According to r²SCAN, the W_Mo + O_i defect complex in Mo (Im-3m, no. 229) (supercell of 108 sites, pair distance 3.54 Å, 2 shared host neighbours, O with 6 neighbouring Mo) has a shortest O-Mo distance of 1.94 Å.